First-principles data

When Rh(CH3C(O)CHC(CH2)O)(acac)2 adsorbed on Si-terminated MnP-type RhSi(011) (axes b < a < c) (acac: acetylacetonate) is calculated with optB88-vdW//rev-vdW-DF2 (remark: the same calculation in rev-vdW-DF2 missed its lab check), the formation energy taking Rh(s), CH4(g), H2O(g) and H2(g) as the reference states is 12.37 eV.

We ran LAK on r2SCAN geometries on an In atom (bonded to 6 O at 2.12 to 2.32 Å) in amorphous 3:1:1 indium-gallium-zinc oxide (defect-free quenched configuration #2) (remark: such values missed their lab check, which had only other elements; a learned potential made the glass) and found that its ¹¹⁵In nuclear quadrupole coupling constant (C_Q) is -197 MHz.

When the reaction RhCp(CO)2* → Rh(cyclo[CCHCHCHCH])(CO)2* + H* on Rh(111) is calculated with RPBE//rev-vdW-DF2 (remark: it probably has a faster way to split), the activation energy from the adsorbed reactant is 1.17 eV and the energy of the activated complex relative to the reactant in the gas phase is -0.25 eV.

We ran LAK on r2SCAN geometries on a Ga atom (bonded to 4 O; 2.76 Å from the defect) at interstitial H (charge -1; as H on metal; nearest metals In at 1.8 Å, In at 1.9 Å, Zn at 2.6 Å, Ga at 2.8 Å and In at 3.4 Å) in underdense amorphous InGaZnO4 of density 5.24 g/cm³ (remark: such values missed their lab check; a learned potential made the glass; usually not the lowest form at this charge; includes a lasting rearrangement of the glass; the sign means little, as η is near 1) and found that its gallium-71 quadrupolar coupling C_Q is 15.4 MHz.

When Al on W's site in free-standing monolayer 2H-WSe2 is calculated with r2SCAN+rVV10 with spin–orbit coupling (remark: such values missed their lab check), the ε(+/0) − Ev is -0.23 eV, the Ec − ε(+/0) is 1.64 eV, the (+1/0) charge transition level relative to the vacuum level is -5.32 eV, the ε(0/-) − Ev is 0.70 eV, the Ec − ε(0/-) is 0.71 eV and the (0/-1) charge transition level relative to the vacuum level is -4.39 eV.

When N on O's site next to interstitial H in monoclinic HfO2 (P21/c) (on the O site with 3 Hf neighbours at a mean 2.08 Å, net spin 0 μB at charge +2 and 1 μB at charge +1) is calculated with HSE06 (remark: a lower electronic state was found; one charge is never the lowest (negative U); one vibration describes it poorly; such values missed their lab check), the Huang–Rhys factor for lattice relaxation after the charge-state change +1 → +2, evaluated in charge state +2 is 37, the effective vibrational quantum ħΩ at charge +2 along the generalized coordinate Q between charge states +2 and +1 is 79 meV, the Huang–Rhys factor for lattice relaxation after the charge-state change +2 → +1, evaluated in charge state +1 is 100 and the effective vibrational quantum ħΩ at charge +1 along the generalized coordinate Q between charge states +2 and +1 is 32 meV.

We ran r2SCAN+rVV10 on an O atom (bonded to C, and to Si of the surface; one of 2 alike) of intact adsorbed CO2 on clean Si-Co-Si trilayer-terminated CoSi2(111) (adsorbed at an areal density of 0.91/nm²) and found that its O-C bond distance is 1.31 Å, its O–Si(surf) bond length is 1.80 Å and its height above the topmost non-hydrogen atom of the adsorbate-free surface is 1.6 Å.

When a Cl atom (in Cl2HHfO; bonded to Hf; accepting an H bond from O; one of 2 alike) of the adsorbed product of the step O-HfCl3* + H2O → O-HfCl2(OH)* + HCl (earlier: HfCl4 binds at O-H and loses Cl as HCl) on amorphous Ta2O5 with 4.7 OH per nm² (coverage 0.79 per nm²) is calculated with r2SCAN+rVV10 (remark: one small patch, and a learned potential made the glass; the surface is metastable, as it has a lower form; the product may have lower forms), the Cl-Hf bond distance is 2.47 Å, the H···acceptor distance of the hydrogen bond accepted from O is 2.41 Å and the height above the topmost non-hydrogen atom of the adsorbate-free surface is 0.4 Å.

When Li2AuSb (F-43m) (r2SCAN structure) is calculated with HSE06 + Boltzmann transport with a constant mean free path (remark: not checked against measurements; its Fermi surface is small, so slight doping could change this greatly; the lattice has imaginary phonons at 295 K in one or more functionals), the transverse Lorentz-force magnetoresistance Δρ/ρ (mean over three axes, B × MFP = 100 T nm) is 15 %, the transverse Lorentz-force magnetoresistance Δρ/ρ (mean over three axes, B × MFP = 1000 T nm) is 520 %, the orbital Δρ/ρ (B ∥ I, three-axis average, Bℓ = 100 T nm) is 13 % and the orbital Δρ/ρ (B ∥ I, three-axis average, Bℓ = 1000 T nm) is 180 %.

When the exchange reaction TaBr5(g) + AlCl3(g) → TaBr4Cl(g) + AlBrCl2(g) is calculated with PBE0-D3(BJ)//ωB97X-D3(BJ) (remark: not checked against measurements), the ΔHr(T = 298 K) is -1.5 kJ/mol.

When an O atom (bonded to 2 In and 1 Ga; 2.77 Å from the defect) at an O vacancy holding one H (charge +1; as H on metal; the missing O was bonded to 3 In; nearest metals In at 1.8 Å, In at 2.2 Å, In at 2.3 Å, In at 3.2 Å and In at 3.6 Å) in amorphous In-Ga-Zn oxide (In:Ga:Zn = 10:1:1) is calculated with r²SCAN (remark: such values missed their lab check; a learned potential made the glass), the C_Q (e²qQ/h) of ¹⁷O is 5.68 MHz and the asymmetry ηQ of the quadrupole coupling tensor is 0.52.

We ran HSE06 on r2SCAN+rVV10 geometries on layered hexagonal (held flat) AlN with Sc on 50% of the cation sites (clamped to the wurtzite phase's (0001) plane at -1% biaxial strain, one quasi-random Al24Sc24N48 cell) (remark: not checked against measurements) and found that its highest occupied eigenvalue with the wurtzite film's set to zero (anion alignment) is 1.26 eV and its E_CBM − E_CBM(wurtzite film), aligned at the anions is -0.80 eV.